r2SCAN with semicore states gives an In atom (bonded to 5 O at 2.08 to 2.28 Å) in amorphous In-Ga oxide (In:Ga = 3:1) (defect-free, quenched sample 8) (remark: such values missed their lab check, which had only other elements; a learned potential made the glass) an indium-115 quadrupolar coupling C_Q of -279 MHz.